Calculated properties

a-InGaZnO4 at a low density of 5.53 g/cm³, Zn atom (bonded to 4 O; 3.11 Å from the defect) at an O vacancy (charge 0; the missing O was bonded to 1 In, 1 Ga and 1 Zn; nearest metals Ga at 1.6 Å, In at 1.8 Å, Zn at 1.9 Å, Zn at 3.1 Å and Zn at 3.1 Å)
functional: LAK on r2SCAN geometries
remark: such values missed their lab check; a learned potential made the glass; includes a lasting rearrangement of the glass
quadrupole coupling C_Q of ⁶⁷Zn: -17.4 MHz